DFT results

With ωB97M-V//ωB97X-D3(BJ), we obtain for gaseous Se(vinyl)Cl (name: chloro(vinyl)selenium) (remark: not checked against measurements; spin-contaminated) a vertical detachment energy of the anion of 3.12 eV.
Calculations on gaseous FeH2(CO) (name: carbonyldihydridoiron) with r2SCAN-D4//ωB97X-D3(BJ) (remark: not checked against measurements) yield a vertical detachment energy of the anion of 2.17 eV.
Calculations on gaseous MnO3Cl (name: chlorotrioxomanganese) with ωB97M-V//ωB97X-D3(BJ) (remark: not checked against measurements; spin-contaminated) yield a vertical detachment energy of the anion of 4.35 eV.
Calculations on gaseous c-Si5H10 (name: cyclopentasilane) with CCSD(T)//ωB97X-D3(BJ) (remark: not checked against measurements) yield a vertical detachment energy of the anion of 0.58 eV.
With B2GP-PLYP-D3(BJ)//ωB97X-D3(BJ), we obtain for gaseous Zn(OH)(iPr-amd) (name: (N,N'-diisopropylacetamidinato)(hydroxo)zinc) (remark: not checked against measurements; the ion is at best metastable) a vertical detachment energy of the anion of 0.83 eV.
Calculations on gaseous GaH(NH3) (name: amminehydridogallium) with PBE0-D3(BJ)//ωB97X-D3(BJ) (remark: not checked against measurements; the ion is at best metastable) yield a VDE (fragmented anion, loosely held together) of 0.35 eV.
With PBE0-D3(BJ)//ωB97X-D3(BJ), we obtain for gaseous ZrEt (name: ethylzirconium) (remark: not checked against measurements) a vertical detachment energy of the anion of 0.73 eV.
Calculations on gaseous CrS2 (name: chromium disulfide) with B2GP-PLYP-D3(BJ)//ωB97X-D3(BJ) (remark: not checked against measurements) yield a vertical detachment energy of the anion of 4.12 eV.
Calculations on gaseous HfF(NH2) (name: amidofluorohafnium) with B2GP-PLYP-D3(BJ)//ωB97X-D3(BJ) (remark: not checked against measurements) yield a vertical detachment energy of the anion of 0.53 eV.
Calculations on gaseous RuCl(CO) (name: carbonylchlororuthenium) with CCSD(T)//ωB97X-D3(BJ) (remark: not checked against measurements) yield a vertical detachment energy of the anion of 2.71 eV.
With r2SCAN-D4//ωB97X-D3(BJ), we obtain for gaseous AlCl3(PMe3) (name: trichloro(trimethylphosphine)aluminium) (remark: not checked against measurements; the ion is at best metastable) a VDE (fragmented anion, loosely held together) of 2.91 eV.
Calculations on gaseous OsBr4 (name: osmium tetrabromide) with ωB97M-V//ωB97X-D3(BJ) (remark: not checked against measurements) yield a vertical detachment energy of the anion of 4.44 eV.
Calculations on gaseous CH2=C=O (name: ketene) with PBE0-D3(BJ)//ωB97X-D3(BJ) (remark: not checked against measurements; the ion is at best metastable) yield a vertical detachment energy of the anion of 1.11 eV.
Calculations on gaseous MnO2 (name: manganese dioxide) with B2GP-PLYP-D3(BJ)//ωB97X-D3(BJ) (remark: not checked against measurements; the double hybrid and the other functionals disagree) yield a vertical detachment energy of the anion of 3.66 eV.
Calculations on gaseous ZrMe(OMe) (name: methoxo(methyl)zirconium) with PBE0-D3(BJ)//ωB97X-D3(BJ) (remark: not checked against measurements) yield a vertical detachment energy of the anion of 0.57 eV.
With CCSD(T)//ωB97X-D3(BJ), we obtain for gaseous HfMe(NMe2) (name: (dimethylamido)(methyl)hafnium) (remark: not checked against measurements; more diffuse functions might bind the anion more) a vertical detachment energy of the anion of 0.21 eV.
Calculations on gaseous Ir(thd) (name: (2,2,6,6-tetramethyl-3,5-heptanedionato)iridium) with PBE0-D3(BJ)//ωB97X-D3(BJ) (remark: not checked against measurements; a ground state's spin is unsure; lacks the spin-orbit correction) yield a vertical detachment energy of the anion of 1.14 eV.
Calculations on gaseous MeNO2 (name: nitromethane) with r2SCAN-D4//ωB97X-D3(BJ) (remark: not checked against measurements) yield a vertical detachment energy of the anion of 0.95 eV.
Calculations on gaseous RhCp(CO)(PMe3) (name: carbonyl(cyclopentadienyl)(trimethylphosphine)rhodium) with ωB97M-V//ωB97X-D3(BJ) (remark: not checked against measurements; the ion is at best metastable) yield a vertical detachment energy of the anion of 0.70 eV.
With ωB97M-V//ωB97X-D3(BJ), we obtain for gaseous CF3CN (name: trifluoroacetonitrile) (remark: not checked against measurements) a vertical detachment energy of the anion of 1.25 eV.
With PBE0-D3(BJ)//ωB97X-D3(BJ), we obtain for gaseous GaMe3(NH3) (name: amminetrimethylgallium) (remark: not checked against measurements; the ion is at best metastable) a VDE (fragmented anion, loosely held together) of 0.83 eV.
Calculations on gaseous GaMe3(PH3) (name: trimethyl(phosphine)gallium) with B2GP-PLYP-D3(BJ)//ωB97X-D3(BJ) (remark: not checked against measurements; the ion is at best metastable) yield a vertical detachment energy of the anion of 0.86 eV.
With ωB97M-V//ωB97X-D3(BJ), we obtain for gaseous HfCpH (name: (cyclopentadienyl)hydridohafnium) (remark: not checked against measurements; spin-contaminated) a vertical detachment energy of the anion of 0.30 eV.
With PBE0-D3(BJ)//ωB97X-D3(BJ), we obtain for gaseous SiCl4 (name: silicon tetrachloride) (remark: not checked against measurements) a vertical detachment energy of the anion of 2.90 eV.
With ωB97M-V//ωB97X-D3(BJ), we obtain for gaseous MoCpH (name: (cyclopentadienyl)hydridomolybdenum) (remark: not checked against measurements) a vertical detachment energy of the anion of 1.05 eV.
Calculations on gaseous CoH2F (name: fluorodihydridocobalt) with ωB97M-V//ωB97X-D3(BJ) (remark: not checked against measurements; a structure keeps a stray imaginary mode; not a one-electron transition, so may not be a spectrum's first strong band) yield a vertical detachment energy of the anion of 3.34 eV.
Calculations on gaseous CF3C≡CH (name: 3,3,3-trifluoropropyne) with r2SCAN-D4//ωB97X-D3(BJ) (remark: not checked against measurements; the ion is at best metastable) yield a vertical detachment energy of the anion of 1.45 eV.
With ωB97M-V//ωB97X-D3(BJ), we obtain for gaseous XeF4 (name: xenon tetrafluoride) (remark: not checked against measurements; spin-contaminated) a vertical detachment energy of the anion of 4.91 eV.
With r2SCAN-D4//ωB97X-D3(BJ), we obtain for gaseous IrO2(OH)2 (name: dihydroxodioxoiridium) (remark: not checked against measurements; the double hybrid and the other functionals disagree) a vertical detachment energy of the anion of 4.42 eV.
Calculations on gaseous ZnEt2(OH2) (name: aquadiethylzinc) with PBE0-D3(BJ)//ωB97X-D3(BJ) (remark: not checked against measurements; the ion is at best metastable) yield a VDE (fragmented anion, loosely held together) of 0.68 eV.
With PBE0-D3(BJ)//ωB97X-D3(BJ), we obtain for gaseous Ni(acac)2 (name: bis(acetylacetonato)nickel) (remark: not checked against measurements) a vertical detachment energy of the anion of 1.35 eV.
Calculations on gaseous C2F5Cl (name: chloropentafluoroethane) with CCSD(T)//ωB97X-D3(BJ) (remark: not checked against measurements; spin-contaminated) yield a VDE (pronounced bond lengthening in the anion) of 3.10 eV.